Relaxed structures from a DFT study of the ligand transfer F* + Sn(acac)2 → acac* + SnF(acac), which hands acac to a top Al atom (originally bonded to 2 O and 2 F) on fluorinated α-Al2O3(0001), with 10.2 F per nm²

They can include metastable forms and reference structures, such as a clean host or a free molecule. Learned potentials proposed many of the starting structures, and made any amorphous part.

A slab (Al56C10F28H14O74Sn), relaxed in r2SCAN+rVV10 with the first 42 atoms held:
183
Lattice="12.5758 0 0 -6.2879 10.891 0 0 0 30" pbc="T T F"
F 8.126 1.446 6.001
F 3.639 3.002 6.001
F -0.848 4.56 6
F 7.23 6.113 6.001
F 2.74 7.672 6
F -1.755 9.225 6
F 6.331 10.783 6
Al 0.031 0.167 7.603
Al 8.114 1.724 7.604
Al 3.624 3.28 7.603
Al -0.867 4.836 7.604
Al 7.217 6.391 7.604
Al 2.726 7.947 7.604
Al -1.766 9.503 7.603
F 8.436 0.029 8.319
F 3.944 1.584 8.319
F -0.547 3.14 8.318
F 7.538 4.697 8.318
F 3.046 6.253 8.318
F -1.445 7.808 8.318
F 6.639 9.364 8.318
O 11.106 0.622 8.385
O 1.325 1.072 8.357
O 6.614 2.178 8.385
O 9.409 2.628 8.357
O 2.123 3.734 8.385
O 4.918 4.184 8.357
O -2.368 5.29 8.385
O 0.427 5.74 8.357
O 5.716 6.846 8.385
O -4.065 7.295 8.357
O 1.225 8.402 8.385
O 4.02 8.852 8.357
O -3.267 9.957 8.384
O -0.472 10.407 8.357
Al 5.508 1.033 9.221
Al 1.017 2.589 9.221
Al 9.102 4.145 9.221
Al 4.61 5.701 9.221
Al 0.118 7.257 9.221
Al -4.372 8.813 9.221
Al 3.712 10.369 9.221
Al 2.665 0.472 9.543
Al 10.743 2.024 9.546
Al 6.255 3.58 9.545
Al 1.765 5.137 9.539
Al -2.728 6.692 9.543
Al 5.359 8.25 9.539
Al 0.865 9.807 9.544
O 4.29 0.105 10.47
O 6.814 0.521 10.491
O 9.606 0.898 10.475
O -0.202 1.663 10.471
O 2.321 2.084 10.487
O 5.119 2.453 10.464
O 7.882 3.221 10.47
O 10.406 3.634 10.486
O 0.627 4.011 10.465
O 3.385 4.785 10.454
O 5.919 5.199 10.478
O 8.712 5.567 10.468
O -1.102 6.333 10.467
O 1.421 6.751 10.488
O 4.221 7.129 10.464
O 6.987 7.891 10.467
O -3.067 8.307 10.491
O -0.27 8.678 10.468
O 2.492 9.446 10.47
O 5.018 9.861 10.488
O -4.759 10.235 10.469
Al 0.018 0.009 11.292
Al 8.09 1.567 11.314
Al 3.612 3.13 11.296
Al -0.885 4.673 11.287
Al 7.2 6.23 11.291
Al 2.709 7.791 11.29
Al -1.777 9.346 11.297
Al 5.375 1.031 11.834
Al 0.893 2.58 11.821
Al 8.954 4.133 11.827
Al 4.479 5.705 11.807
Al -0.01 7.253 11.818
Al -4.499 8.812 11.817
Al 3.572 10.369 11.822
O 11.151 0.512 12.631
O 3.858 1.692 12.636
O 6.674 2.06 12.623
O 2.17 3.623 12.631
O 4.685 4.07 12.605
O -2.326 5.174 12.625
O 0.202 5.592 12.645
O 2.969 6.369 12.639
O 5.765 6.746 12.62
O 8.292 7.152 12.65
O -1.524 7.914 12.65
O 1.272 8.297 12.631
O -3.218 9.848 12.645
O 8.355 0.133 12.677
O 1.108 0.925 12.661
O 9.186 2.481 12.659
O -0.625 3.244 12.651
O 7.447 4.801 12.66
O 3.798 8.713 12.652
O 6.567 9.474 12.652
O -0.695 10.258 12.663
Al 2.766 0.579 13.601
Al 10.803 2.123 13.571
Al 6.279 3.665 13.615
Al 1.841 5.231 13.559
Al -2.659 6.785 13.564
Al 5.425 8.348 13.566
Al 0.929 9.903 13.598
Al 12.467 0.011 13.878
Al 7.92 1.551 13.924
Al 3.508 3.117 13.898
Al -1.015 4.663 13.876
Al 7.068 6.223 13.878
Al 2.582 7.779 13.88
Al -1.908 9.338 13.893
F 5.078 2.699 14.631
O 2.374 1.98 14.742
O 10.46 3.527 14.738
O 5.967 5.119 14.744
O 1.477 6.634 14.713
O -3.011 8.184 14.737
O 5.078 9.753 14.729
O 6.845 0.395 14.788
F 9.522 0.999 14.841
O -0.43 1.516 14.763
O 7.671 3.081 14.775
F 0.545 4.124 14.809
O 3.161 4.641 14.755
F 8.635 5.682 14.813
O -1.333 6.173 14.752
F 4.144 7.234 14.807
O 6.765 7.745 14.756
F -0.339 8.738 14.807
O 2.274 9.282 14.779
F -4.846 10.345 14.837
O -2.214 10.829 14.804
Al 0.865 2.436 15.488
Al 8.958 3.993 15.501
Al 4.458 5.529 15.51
Al -0.024 7.055 15.49
Al -4.515 8.658 15.463
Al 3.575 10.198 15.492
Al 5.397 0.531 15.847
F 5.126 1.823 16.869
F 0.795 2.691 17.105
F 8.964 4.248 17.121
F 4.43 5.808 17.124
F 0.044 7.049 17.125
F -4.563 8.868 17.105
O -0.709 10.149 17.106
F 3.601 10.389 17.121
H 7.71 0.732 17.418
C 0.021 10.171 18.169
H 3.49 2.002 18.338
C 7.269 0.409 18.361
O -2.197 8.329 18.656
H 6.708 1.26 18.759
H 8.068 0.151 19.051
H 1.929 2.275 19.08
C -0.058 9.178 19.14
O -3.966 10.638 19.247
C 2.961 2.003 19.296
C -1.077 8.23 19.272
H -0.773 6.175 19.497
Sn -4.114 8.544 19.566
H 0.761 9.124 19.844
C 3.01 0.63 19.872
H 3.424 2.74 19.948
C -0.866 7.043 20.156
H -1.728 6.879 20.804
H 0.039 7.122 20.754
C 3.781 0.391 21.017
H 4.34 1.228 21.411
O -3.042 9 21.399
C -2.416 10.075 21.706
H -0.766 9.225 22.726
C -1.541 9.971 22.917
H 5.216 0.026 23.178
H -2.131 9.605 23.76

A slab (Al56C10F28H14O74Sn), relaxed in r2SCAN+rVV10 with the first 42 atoms held:
183
Lattice="12.5758 0 0 -6.2879 10.891 0 0 0 30" pbc="T T F"
F 8.126 1.446 6.001
F 3.639 3.002 6.001
F -0.848 4.56 6
F 7.23 6.113 6.001
F 2.74 7.672 6
F -1.755 9.225 6
F 6.331 10.783 6
Al 0.031 0.167 7.603
Al 8.114 1.724 7.604
Al 3.624 3.28 7.603
Al -0.867 4.836 7.604
Al 7.217 6.391 7.604
Al 2.726 7.947 7.604
Al -1.766 9.503 7.603
F 8.436 0.029 8.319
F 3.944 1.584 8.319
F -0.547 3.14 8.318
F 7.538 4.697 8.318
F 3.046 6.253 8.318
F -1.445 7.808 8.318
F 6.639 9.364 8.318
O 11.106 0.622 8.385
O 1.325 1.072 8.357
O 6.614 2.178 8.385
O 9.409 2.628 8.357
O 2.123 3.734 8.385
O 4.918 4.184 8.357
O -2.368 5.29 8.385
O 0.427 5.74 8.357
O 5.716 6.846 8.385
O -4.065 7.295 8.357
O 1.225 8.402 8.385
O 4.02 8.852 8.357
O -3.267 9.957 8.384
O -0.472 10.407 8.357
Al 5.508 1.033 9.221
Al 1.017 2.589 9.221
Al 9.102 4.145 9.221
Al 4.61 5.701 9.221
Al 0.118 7.257 9.221
Al -4.372 8.813 9.221
Al 3.712 10.369 9.221
Al 2.666 0.472 9.543
Al 10.743 2.024 9.545
Al 6.255 3.58 9.544
Al 1.764 5.137 9.54
Al -2.728 6.692 9.543
Al 5.359 8.25 9.539
Al 0.865 9.807 9.544
O 4.291 0.105 10.47
O 6.815 0.521 10.492
O 9.606 0.897 10.475
O -0.201 1.663 10.47
O 2.321 2.085 10.486
O 5.121 2.453 10.464
O 7.88 3.22 10.471
O 10.406 3.633 10.484
O 0.626 4.012 10.466
O 3.383 4.785 10.455
O 5.918 5.198 10.476
O 8.71 5.566 10.467
O -1.102 6.333 10.469
O 1.421 6.751 10.492
O 4.219 7.128 10.465
O 6.987 7.891 10.466
O -3.065 8.306 10.492
O -0.268 8.678 10.47
O 2.491 9.445 10.472
O 5.019 9.86 10.487
O -4.756 10.236 10.467
Al 0.019 0.008 11.289
Al 8.092 1.566 11.317
Al 3.613 3.13 11.294
Al -0.888 4.672 11.286
Al 7.198 6.23 11.29
Al 2.71 7.791 11.294
Al -1.775 9.346 11.299
Al 5.374 1.03 11.833
Al 0.893 2.582 11.821
Al 8.951 4.133 11.827
Al 4.475 5.704 11.808
Al -0.011 7.252 11.82
Al -4.495 8.811 11.816
Al 3.575 10.369 11.82
O 11.155 0.51 12.63
O 3.856 1.698 12.627
O 6.668 2.052 12.635
O 2.165 3.627 12.634
O 4.682 4.072 12.605
O -2.328 5.173 12.62
O 2.964 6.37 12.649
O 5.764 6.743 12.614
O 8.292 7.15 12.647
O 1.272 8.292 12.642
O 3.801 8.711 12.648
O 6.572 9.476 12.645
O -3.213 9.851 12.643
O 8.355 0.134 12.676
O 1.112 0.926 12.658
O 9.183 2.481 12.654
O -0.625 3.244 12.651
O 7.443 4.798 12.661
O 0.202 5.593 12.652
O -1.521 7.917 12.655
O -0.688 10.258 12.663
Al 2.774 0.583 13.595
Al 10.801 2.12 13.567
Al 6.273 3.662 13.621
Al 1.835 5.234 13.568
Al -2.664 6.789 13.562
Al 5.431 8.347 13.556
Al 0.936 9.898 13.591
Al 12.483 0.012 13.875
Al 7.912 1.546 13.933
Al 3.503 3.122 13.893
Al -1.021 4.659 13.873
Al 7.063 6.218 13.875
Al 2.585 7.776 13.891
Al -1.909 9.346 13.898
F 5.063 2.705 14.633
O 2.375 1.978 14.737
O 10.457 3.524 14.734
O 5.961 5.118 14.746
O -1.345 6.168 14.742
O 1.465 6.642 14.741
O 6.758 7.739 14.741
O -3.015 8.193 14.74
O 5.094 9.752 14.72
O 6.868 0.36 14.815
F 9.532 1.016 14.813
O -0.428 1.515 14.763
O 7.667 3.079 14.774
F 0.535 4.12 14.828
O 3.153 4.644 14.758
F 8.63 5.68 14.815
F 4.141 7.234 14.809
F -0.341 8.744 14.828
O 2.302 9.295 14.769
F -4.836 10.337 14.839
O -2.186 10.859 14.787
Al 0.869 2.43 15.494
Al 8.955 3.989 15.495
Al 4.453 5.53 15.514
Al -0.054 7.051 15.496
Al -4.53 8.634 15.487
Al 3.601 10.23 15.461
Al 5.432 0.521 15.875
H 2.98 0.438 16.888
F 5.397 1.863 16.858
F 0.871 2.613 17.122
F 8.985 4.238 17.117
F 4.399 5.824 17.124
F -0.178 7.074 17.136
F -4.59 8.796 17.117
F 3.694 10.54 17.082
O -0.961 10.124 17.18
C 3.257 0.233 17.923
C -1.948 10.096 18.034
Sn 1.627 9.158 18.184
H 3.64 1.171 18.332
O 7.521 0.328 18.521
H -3.916 10.828 18.476
H 7.975 3.033 18.784
H 6.337 2.483 19.053
C -2.056 9.161 19.052
C 7.841 1.057 19.523
C 7.343 2.463 19.472
H -3.051 9.063 19.464
O 0.18 8.549 19.605
C -1.076 8.369 19.669
O 2.866 9.309 19.9
H -1.274 6.315 20.037
H 7.373 2.944 20.447
C 8.627 0.633 20.602
C -1.512 7.247 20.559
C 2.959 10.281 20.728
H -2.579 7.265 20.768
H 8.81 1.355 21.385
H -0.937 7.255 21.485
H 4.841 9.762 21.551
C 3.839 10.005 21.908
H 3.466 9.122 22.43
H 3.89 10.845 22.597

A slab (Al56C10F28H14O74Sn), relaxed in r2SCAN+rVV10 with the first 42 atoms held:
183
Lattice="12.5758 0 0 -6.2879 10.891 0 0 0 30" pbc="T T F"
F 8.126 1.446 6.001
F 3.639 3.002 6.001
F -0.848 4.56 6
F 7.23 6.113 6.001
F 2.74 7.672 6
F -1.755 9.225 6
F 6.331 10.783 6
Al 0.031 0.167 7.603
Al 8.114 1.724 7.604
Al 3.624 3.28 7.603
Al -0.867 4.836 7.604
Al 7.217 6.391 7.604
Al 2.726 7.947 7.604
Al -1.766 9.503 7.603
F 8.436 0.029 8.319
F 3.944 1.584 8.319
F -0.547 3.14 8.318
F 7.538 4.697 8.318
F 3.046 6.253 8.318
F -1.445 7.808 8.318
F 6.639 9.364 8.318
O 11.106 0.622 8.385
O 1.325 1.072 8.357
O 6.614 2.178 8.385
O 9.409 2.628 8.357
O 2.123 3.734 8.385
O 4.918 4.184 8.357
O -2.368 5.29 8.385
O 0.427 5.74 8.357
O 5.716 6.846 8.385
O -4.065 7.295 8.357
O 1.225 8.402 8.385
O 4.02 8.852 8.357
O -3.267 9.957 8.384
O -0.472 10.407 8.357
Al 5.508 1.033 9.221
Al 1.017 2.589 9.221
Al 9.102 4.145 9.221
Al 4.61 5.701 9.221
Al 0.118 7.257 9.221
Al -4.372 8.813 9.221
Al 3.712 10.369 9.221
Al 2.666 0.472 9.543
Al 10.743 2.024 9.545
Al 6.255 3.58 9.544
Al 1.764 5.137 9.54
Al -2.729 6.692 9.543
Al 5.359 8.25 9.539
Al 0.865 9.807 9.544
O 4.291 0.105 10.47
O 6.815 0.522 10.492
O 9.606 0.897 10.475
O -0.201 1.663 10.47
O 2.321 2.085 10.486
O 5.121 2.453 10.464
O 7.88 3.22 10.471
O 10.406 3.633 10.484
O 0.626 4.012 10.466
O 3.383 4.786 10.455
O 5.918 5.198 10.476
O 8.71 5.566 10.467
O -1.102 6.333 10.469
O 1.42 6.751 10.492
O 4.219 7.128 10.465
O 6.987 7.891 10.466
O -3.065 8.306 10.492
O -0.268 8.678 10.47
O 2.491 9.445 10.472
O 5.018 9.861 10.487
O -4.757 10.236 10.467
Al 0.019 0.008 11.289
Al 8.092 1.567 11.317
Al 3.613 3.13 11.294
Al -0.888 4.672 11.286
Al 7.198 6.23 11.29
Al 2.709 7.791 11.294
Al -1.775 9.346 11.299
Al 5.374 1.03 11.833
Al 0.893 2.582 11.821
Al 8.951 4.133 11.827
Al 4.474 5.705 11.807
Al -0.011 7.251 11.82
Al -4.495 8.811 11.816
Al 3.575 10.369 11.82
O 11.155 0.51 12.63
O 3.856 1.698 12.627
O 6.668 2.052 12.635
O 2.165 3.627 12.634
O 4.682 4.072 12.604
O -2.328 5.173 12.62
O 2.963 6.37 12.649
O 5.764 6.744 12.614
O 8.292 7.15 12.647
O 1.272 8.292 12.642
O 3.8 8.711 12.649
O 6.572 9.476 12.645
O -3.213 9.851 12.643
O 8.355 0.134 12.676
O 1.112 0.926 12.658
O 9.183 2.481 12.654
O -0.626 3.244 12.651
O 7.442 4.798 12.661
O 0.202 5.593 12.652
O -1.521 7.917 12.654
O -0.687 10.258 12.662
Al 2.774 0.583 13.594
Al 10.8 2.12 13.567
Al 6.272 3.662 13.62
Al 1.834 5.234 13.569
Al -2.664 6.789 13.563
Al 5.431 8.348 13.556
Al 0.935 9.898 13.591
Al 12.484 0.012 13.875
Al 7.912 1.546 13.933
Al 3.502 3.122 13.893
Al -1.021 4.659 13.873
Al 7.063 6.218 13.875
Al 2.585 7.776 13.892
Al -1.909 9.346 13.897
F 5.063 2.706 14.632
O 2.375 1.978 14.736
O 10.457 3.524 14.733
O 5.961 5.118 14.746
O -1.344 6.168 14.743
O 1.465 6.642 14.742
O 6.759 7.74 14.742
O -3.015 8.192 14.739
O 5.094 9.752 14.72
O 6.867 0.36 14.815
F 9.532 1.016 14.813
O -0.428 1.514 14.763
O 7.666 3.079 14.774
F 0.536 4.12 14.828
O 3.153 4.643 14.758
F 8.63 5.68 14.813
F 4.141 7.234 14.809
F -0.341 8.745 14.827
O 2.302 9.295 14.77
F -4.836 10.337 14.839
O -2.186 10.858 14.786
Al 0.87 2.429 15.494
Al 8.955 3.989 15.494
Al 4.453 5.53 15.513
Al -0.054 7.053 15.497
Al -4.528 8.633 15.488
Al 3.601 10.23 15.461
Al 5.432 0.521 15.874
H 2.976 0.433 16.881
F 5.399 1.864 16.856
F 0.874 2.61 17.122
F 8.985 4.24 17.115
F 4.396 5.824 17.123
F -0.177 7.086 17.136
F -4.58 8.794 17.118
F 3.695 10.54 17.082
O -0.965 10.128 17.184
C 3.253 0.243 17.918
C -1.948 10.112 18.042
Sn 1.638 9.161 18.195
H 3.632 1.188 18.316
O 7.527 0.331 18.509
H -3.92 10.841 18.474
H 7.959 3.037 18.749
H 6.325 2.484 19.032
C -2.051 9.197 19.08
C 7.333 2.472 19.446
C 7.838 1.069 19.509
H -3.043 9.112 19.501
O 0.187 8.576 19.623
C -1.071 8.416 19.709
O 2.879 9.331 19.909
H -1.293 6.376 20.148
H 7.366 2.963 20.416
C 8.62 0.656 20.594
C -1.508 7.329 20.641
C 2.966 10.311 20.727
H -2.571 7.369 20.867
H 8.795 1.384 21.373
H 4.878 9.903 21.539
H -0.919 7.359 21.558
C 3.861 10.061 21.903
H 3.554 9.139 22.398
H 3.856 10.885 22.612

A slab (Al56C10F28H14O74Sn), relaxed in r2SCAN+rVV10 with the first 42 atoms held:
183
Lattice="12.5758 0 0 -6.2879 10.891 0 0 0 30" pbc="T T F"
F 8.126 1.446 6.001
F 3.639 3.002 6.001
F -0.848 4.56 6
F 7.23 6.113 6.001
F 2.74 7.672 6
F -1.755 9.225 6
F 6.331 10.783 6
Al 0.031 0.167 7.603
Al 8.114 1.724 7.604
Al 3.624 3.28 7.603
Al -0.867 4.836 7.604
Al 7.217 6.391 7.604
Al 2.726 7.947 7.604
Al -1.766 9.503 7.603
F 8.436 0.029 8.319
F 3.944 1.584 8.319
F -0.547 3.14 8.318
F 7.538 4.697 8.318
F 3.046 6.253 8.318
F -1.445 7.808 8.318
F 6.639 9.364 8.318
O 11.106 0.622 8.385
O 1.325 1.072 8.357
O 6.614 2.178 8.385
O 9.409 2.628 8.357
O 2.123 3.734 8.385
O 4.918 4.184 8.357
O -2.368 5.29 8.385
O 0.427 5.74 8.357
O 5.716 6.846 8.385
O -4.065 7.295 8.357
O 1.225 8.402 8.385
O 4.02 8.852 8.357
O -3.267 9.957 8.384
O -0.472 10.407 8.357
Al 5.508 1.033 9.221
Al 1.017 2.589 9.221
Al 9.102 4.145 9.221
Al 4.61 5.701 9.221
Al 0.118 7.257 9.221
Al -4.372 8.813 9.221
Al 3.712 10.369 9.221
Al 2.665 0.472 9.544
Al 10.744 2.024 9.546
Al 6.256 3.58 9.543
Al 1.764 5.137 9.539
Al -2.728 6.692 9.543
Al 5.359 8.25 9.54
Al 0.865 9.807 9.543
O 4.29 0.106 10.47
O 6.815 0.521 10.489
O 9.608 0.898 10.473
O -0.202 1.663 10.473
O 2.32 2.084 10.487
O 5.12 2.454 10.463
O 7.882 3.221 10.469
O 10.407 3.634 10.486
O 0.626 4.011 10.467
O 3.384 4.785 10.454
O 5.918 5.199 10.476
O 8.713 5.567 10.467
O -1.102 6.332 10.469
O 1.42 6.75 10.489
O 4.22 7.128 10.464
O 6.987 7.892 10.467
O -3.066 8.307 10.492
O -0.27 8.678 10.468
O 2.492 9.445 10.47
O 5.019 9.861 10.49
O -4.759 10.236 10.471
Al 0.017 0.009 11.297
Al 8.092 1.566 11.313
Al 3.613 3.13 11.293
Al -0.886 4.672 11.29
Al 7.2 6.23 11.289
Al 2.708 7.791 11.289
Al -1.777 9.346 11.298
Al 5.375 1.031 11.832
Al 0.892 2.579 11.824
Al 8.955 4.133 11.827
Al 4.479 5.706 11.805
Al -0.013 7.252 11.817
Al -4.499 8.813 11.819
Al 3.576 10.369 11.821
O 11.154 0.509 12.635
O 3.857 1.696 12.63
O 6.673 2.057 12.623
O 2.167 3.625 12.634
O 4.683 4.073 12.604
O -2.325 5.174 12.626
O 2.967 6.368 12.643
O 5.765 6.745 12.618
O 8.292 7.153 12.648
O 1.271 8.293 12.631
O -3.217 9.851 12.645
O 8.356 0.135 12.668
O 1.109 0.925 12.665
O 9.187 2.481 12.654
O -0.624 3.244 12.656
O 7.447 4.801 12.655
O 0.201 5.592 12.652
O -1.523 7.915 12.654
O 3.799 8.71 12.651
O 6.567 9.475 12.656
O -0.694 10.259 12.659
Al 2.77 0.581 13.599
Al 10.8 2.119 13.575
Al 6.282 3.661 13.61
Al 1.839 5.231 13.558
Al -2.663 6.788 13.567
Al 5.427 8.348 13.568
Al 0.932 9.905 13.585
Al 12.47 0.006 13.89
Al 7.922 1.55 13.924
Al 3.507 3.116 13.892
Al -1.019 4.659 13.881
Al 7.071 6.224 13.871
Al 2.583 7.78 13.879
Al -1.913 9.347 13.897
F 5.072 2.707 14.627
O 2.378 1.979 14.737
O 10.457 3.525 14.739
O 5.977 5.115 14.739
O 1.472 6.636 14.721
O -3.014 8.191 14.74
O 5.07 9.751 14.739
O 6.861 0.38 14.788
F 9.53 1.009 14.816
O -0.428 1.515 14.771
O 7.672 3.082 14.766
F 0.539 4.119 14.831
O 3.157 4.639 14.76
F 8.638 5.683 14.805
O -1.337 6.171 14.758
F 4.148 7.218 14.804
O 6.759 7.74 14.751
F -0.344 8.746 14.811
O 2.278 9.289 14.762
O -2.197 10.85 14.798
F -4.846 10.335 14.851
Al 0.873 2.429 15.493
Al 8.954 3.989 15.505
Al 4.47 5.517 15.491
Al -0.037 7.068 15.475
Al -4.524 8.635 15.495
Al 3.564 10.213 15.495
Al 5.435 0.532 15.857
F 5.314 1.857 16.86
F 0.891 2.614 17.123
F 8.971 4.264 17.118
F 4.453 5.769 17.123
F 0.011 7.123 17.12
F -4.554 8.795 17.127
O -0.739 10.157 17.14
F 3.569 10.505 17.116
H 3.1 0.13 17.255
Sn 2.6 7.77 17.975
C 3.543 0.006 18.243
C -1.486 10.086 18.194
H 3.806 1.004 18.604
O 2.024 5.915 18.844
H 2.484 3.282 18.862
O 1.116 8.935 18.934
H -3.482 10.455 18.908
C -1.172 9.299 19.299
C 0.048 8.672 19.577
C 2.7 5.214 19.677
O 3.891 7.929 19.656
C 2.26 3.793 19.802
H 1.176 3.748 19.91
H -1.96 9.172 20.028
H 0.067 6.676 20.244
C 3.78 5.68 20.435
C 4.301 6.976 20.408
H 2.749 3.276 20.625
H 6.3 7.6 20.689
C 0.117 7.673 20.691
H 4.252 4.974 21.102
H 1.071 7.752 21.213
C 5.439 7.34 21.309
H -0.71 7.778 21.39
H 5.176 8.233 21.878
H 5.711 6.534 21.985

A slab (Al56C10F28H14O74Sn), relaxed in r2SCAN+rVV10 with the first 42 atoms held:
183
Lattice="12.5758 0 0 -6.2879 10.891 0 0 0 30" pbc="T T F"
F 8.126 1.446 6.001
F 3.639 3.002 6.001
F -0.848 4.56 6
F 7.23 6.113 6.001
F 2.74 7.672 6
F -1.755 9.225 6
F 6.331 10.783 6
Al 0.031 0.167 7.603
Al 8.114 1.724 7.604
Al 3.624 3.28 7.603
Al -0.867 4.836 7.604
Al 7.217 6.391 7.604
Al 2.726 7.947 7.604
Al -1.766 9.503 7.603
F 8.436 0.029 8.319
F 3.944 1.584 8.319
F -0.547 3.14 8.318
F 7.538 4.697 8.318
F 3.046 6.253 8.318
F -1.445 7.808 8.318
F 6.639 9.364 8.318
O 11.106 0.622 8.385
O 1.325 1.072 8.357
O 6.614 2.178 8.385
O 9.409 2.628 8.357
O 2.123 3.734 8.385
O 4.918 4.184 8.357
O -2.368 5.29 8.385
O 0.427 5.74 8.357
O 5.716 6.846 8.385
O -4.065 7.295 8.357
O 1.225 8.402 8.385
O 4.02 8.852 8.357
O -3.267 9.957 8.384
O -0.472 10.407 8.357
Al 5.508 1.033 9.221
Al 1.017 2.589 9.221
Al 9.102 4.145 9.221
Al 4.61 5.701 9.221
Al 0.118 7.257 9.221
Al -4.372 8.813 9.221
Al 3.712 10.369 9.221
Al 2.666 0.472 9.543
Al 10.743 2.024 9.545
Al 6.255 3.58 9.544
Al 1.764 5.137 9.54
Al -2.728 6.692 9.543
Al 5.359 8.25 9.539
Al 0.865 9.807 9.544
O 4.291 0.105 10.47
O 6.815 0.522 10.492
O 9.606 0.897 10.475
O -0.201 1.663 10.47
O 2.321 2.085 10.486
O 5.121 2.453 10.464
O 7.88 3.22 10.471
O 10.406 3.633 10.484
O 0.626 4.012 10.466
O 3.383 4.785 10.455
O 5.918 5.198 10.476
O 8.71 5.566 10.467
O -1.102 6.333 10.469
O 1.42 6.751 10.492
O 4.219 7.128 10.465
O 6.987 7.891 10.466
O -3.065 8.306 10.492
O -0.268 8.678 10.47
O 2.491 9.445 10.472
O 5.018 9.861 10.487
O -4.756 10.236 10.467
Al 0.019 0.008 11.289
Al 8.092 1.567 11.317
Al 3.613 3.13 11.294
Al -0.888 4.672 11.286
Al 7.198 6.23 11.29
Al 2.709 7.791 11.294
Al -1.775 9.346 11.299
Al 5.375 1.03 11.833
Al 0.893 2.582 11.821
Al 8.951 4.133 11.827
Al 4.475 5.704 11.808
Al -0.011 7.252 11.82
Al -4.495 8.811 11.816
Al 3.575 10.369 11.82
O 11.155 0.51 12.63
O 3.856 1.698 12.627
O 6.668 2.052 12.635
O 2.165 3.627 12.634
O 4.682 4.072 12.605
O -2.328 5.173 12.62
O 2.964 6.37 12.649
O 5.764 6.743 12.614
O 8.292 7.15 12.647
O 1.272 8.292 12.642
O 3.801 8.711 12.649
O 6.572 9.476 12.645
O -3.213 9.851 12.643
O 8.355 0.134 12.677
O 1.112 0.926 12.658
O 9.183 2.481 12.654
O -0.625 3.244 12.651
O 7.442 4.798 12.661
O 0.202 5.593 12.652
O -1.521 7.917 12.654
O -0.687 10.258 12.663
Al 2.774 0.583 13.594
Al 10.801 2.12 13.567
Al 6.273 3.662 13.621
Al 1.835 5.234 13.569
Al -2.664 6.789 13.562
Al 5.431 8.348 13.555
Al 0.936 9.898 13.591
Al 12.483 0.012 13.875
Al 7.912 1.546 13.933
Al 3.502 3.122 13.893
Al -1.021 4.659 13.873
Al 7.063 6.218 13.875
Al 2.585 7.777 13.892
Al -1.909 9.346 13.897
F 5.063 2.704 14.632
O 2.375 1.978 14.737
O 10.457 3.524 14.734
O 5.961 5.118 14.746
O -1.345 6.168 14.743
O 1.465 6.642 14.742
O 6.758 7.739 14.741
O -3.015 8.193 14.74
O 5.094 9.752 14.72
O 6.867 0.36 14.815
F 9.532 1.016 14.814
O -0.428 1.515 14.763
O 7.666 3.079 14.774
F 0.535 4.12 14.828
O 3.153 4.643 14.758
F 8.629 5.68 14.814
F 4.141 7.234 14.81
F -0.341 8.744 14.828
O 2.302 9.295 14.77
F -4.836 10.337 14.839
O -2.186 10.859 14.786
Al 0.869 2.429 15.494
Al 8.954 3.989 15.495
Al 4.453 5.53 15.514
Al -0.054 7.052 15.496
Al -4.53 8.633 15.487
Al 3.602 10.23 15.461
Al 5.432 0.522 15.874
H 2.978 0.435 16.885
F 5.395 1.864 16.858
F 0.871 2.613 17.122
F 8.983 4.24 17.117
F 4.399 5.824 17.124
F -0.176 7.079 17.136
F -4.589 8.792 17.117
F 3.698 10.537 17.082
O -0.96 10.126 17.18
C 3.254 0.23 17.92
C -1.95 10.095 18.031
Sn 1.635 9.159 18.19
H 3.636 1.169 18.329
O 7.53 0.332 18.508
H -3.919 10.824 18.472
H 7.973 3.034 18.786
H 6.328 2.486 19.015
C -2.057 9.158 19.05
C 7.82 1.059 19.521
C 7.324 2.465 19.459
H -3.053 9.056 19.458
O 0.181 8.56 19.608
C -1.075 8.375 19.672
O 2.86 9.32 19.915
H -1.248 6.322 20.061
H 7.33 2.945 20.435
C 8.574 0.632 20.622
C -1.506 7.257 20.569
H -2.575 7.262 20.765
C 2.916 10.285 20.754
H 8.728 1.349 21.414
H -0.942 7.284 21.502
H 4.776 9.768 21.628
C 3.764 10.009 21.958
H 3.378 9.124 22.468
H 3.795 10.848 22.649
